Computed values

According to PBE0-D3(BJ)//ωB97X-D3(BJ), gaseous AsBr3 (name: arsenic tribromide) (remark: not checked against measurements) has an adiabatic ionization potential of 9.63 eV, a vertical electron affinity of 0.74 eV, an electron affinity E(optimized neutral) − E(optimized anion) of 2.04 eV and a VDE (anion) of 3.81 eV.
According to PBEsol on HSE06 geometries, Ti replacing Hf (Ti_Hf) in ordered Hf0.5Zr0.5O2 (space group Pc) (polar orthorhombic phase, Hf and Zr in alternate (001) planes, charge +2, spin 1, about C1 symmetry, nucleus: Ti with 7 O at 1.90 to 2.21 Å, part of the defect, 2.21 Å from the atom with the most spin) (remark: a lower, rearranged state exists) has a local spin population from Voronoi analysis of -0.041 electrons.
According to r2SCAN with HSE06 band edges, In replacing Be (In_Be) in bromellite (BeO) (in the growth that favours it most, with chemical potentials relative to the elements of -0.02 eV for In and -2.88 eV for Be) (remark: not converged with the cell's size; an unsure finite-size correction; not checked against measurements) has an E_f(q = -3, EF = E_VBM) of 31.07 eV and an E_f(q = -4, EF = E_VBM) of 41.26 eV.
According to r2SCAN with a full core hole, a random O atom in non-crystalline In–Ga–Zn oxide with [In]:[Ga]:[Zn] = 10:1:1 (defect-free) (remark: such values missed their lab check; a learned potential made the glass) has a mean O K-edge absorption threshold energy over the 5 sites coordinated to 3 In and 1 Ga (defined at 0.25 Mb, 1 eV broadening, energy axis calibrated on the measured ZnO peak) of 531.97 eV, a mean O K-edge absorption threshold energy over the 4 sites coordinated to 3 In and 1 Zn (defined at 0.25 Mb, 1 eV broadening, energy axis calibrated on the measured ZnO peak) of 531.61 eV, a mean O K-edge absorption onset over the 8 sites bonded to 4 In (cross-section threshold 0.25 Mb, 1 eV broadening, calibrated to the measured ZnO peak) of 531.45 eV, a 32-site mean of the normalised first moment M1/M0 of the O K-edge XAS (528–548 eV integration window, 1 eV broadening, calibrated against the measured ZnO peak) of 538.31 eV, a center of gravity of the O K-edge absorption spectrum between 528 and 548 eV (broadened by 1 eV, calibrated against the measured peak of ZnO, lowest of 32 sites) of 537.80 eV and an O K-edge XANES centroid energy (max. of 32 sites, range 528–548 eV, broadening 1 eV, calibrated to the expt. ZnO peak) of 538.85 eV.
At the DFT-r2SCAN level, interstitial H (charge 0; with a neutral H atom or a hole on O) in low-density a-InGaZnO4 (ρ = 5.24 g/cm³) (remark: not checked against measurements; a learned potential made the glass; such forms are almost never the stable ones; some sites ionize in HSE06) shows a standard deviation of the full EPR spectrum due to In, Ga and H hyperfine coupling, averaged over 7 sites of 21.0 mT, a SD of the complete ESR hyperfine pattern from In, Ga and H (minimum of 7 sites) of 14.7 mT, a maximum standard deviation of the full EPR spectrum due to In, Ga and H hyperfine coupling among 7 sites of 36.0 mT and a spread in overall ESR rms width from combined In, Ga and H hfs (1σ over 7 sites) of 6.9 mT.
At the r2SCAN on HSE06 geometries level, N at an interstitial site (N_i) in zinc-blende GaAs (charge 0, spin 1/2, about C2v symmetry, nucleus: As with 4 Ga at 2.47 to 2.56 Å, 3.88 Å from the atom with the most spin, mean of 2 alike) (remark: the isotropic part lacks core polarization; in a test radical the isotropic part was over 25% off the all-electron value) shows a ⁷⁵As isotropic hyperfine coupling constant a_iso of 37.9 MHz and an axial component T of the As-75 hyperfine tensor (A∥ = a_iso + 2T) of 1.89 MHz.
At the optB88-vdW//rev-vdW-DF2 level, the elementary step CH2NCH* → CH2* + HCN* over (Ni,Si)-terminated NiSi(010) indexed with b < a < c (remark: the same calculation in rev-vdW-DF2 missed its lab check) shows a reaction barrier measured from the adsorbed reactant of 1.20 eV.
At the harmonic transition-state theory on r2SCAN+rVV10//rev-vdW-DF2 level, the reaction Ru(dmpd)* → Ru(CH3C(CH)CHC(CH2)CH3)* + H* on Ru(10-15) (dmpd: 2,4-dimethylpentadienyl) (remark: the same calculation in rev-vdW-DF2 missed its lab check on barriers) shows a decadic logarithm of the forward rate coefficient in s⁻¹ at 200 °C of 5.1, a decadic logarithm of the forward rate coefficient in s⁻¹ at 300 °C of 6.5, a decadic logarithm of the forward rate coefficient in s⁻¹ at 400 °C of 7.5 and a log10 kb (s⁻¹ per site, unit coverages) at 300 °C of 0.2.
According to PBEsol on rescaled r2SCAN geometries, a free-standing 0.98 nm thick (100) film of AlPt (space group P2_13) (8 atomic layers, both faces Al/Pt-terminated and cut 0.92 Å above the next Al/Pt layer, 300 K, current along the more conductive in-plane <100> axis) (remark: not checked against measurements) has a ballistic electrical conductance per unit transverse length of 5.36 G₀/nm, a G_ballistic/A of 0.426 ×10¹⁵ S/m², a (G_bal/A)/(G_bal/A)_bulk of 2.04 and a fraction of bulk conductivity at the same constant scattering time of 1.87.
According to r2SCAN + Kubo-Greenwood on PBEsol geometries, randomly placed interstitial N atoms in Ta (space group Im-3m) (3.0 per 100 lattice sites, atoms at rest, averaged over directions) (remark: not checked against measurements) has a ρ_res of 14.1 μΩ-cm and a ratio of residual resistivity ρ0 to defect content of 4.7 μΩ cm per % of sites.
At the DFT-r2SCAN level, a free-standing 0.85 nm diameter [100] nanowire of AlTi (space group P4/mmm) (indices of the four-atom cell, 14 atoms per repeat, as Al7Ti7) (remark: magnetic here, unlike the bulk, perhaps spuriously) shows an electronic density of states at the Fermi energy, N(EF) of 0.347 states/(eV atom).
At the PBE0-D3(BJ) level, gaseous CH3CHCHN(CH3)CH3 shows a minimum C-H distance of 1.080 Å, a max. C-H bond length of 1.10 Å, a d_min(C-C) of 1.340 Å, a max. C-C bond length of 1.49 Å, a minimum C-N distance of 1.380 Å and a max. C-N bond length of 1.44 Å.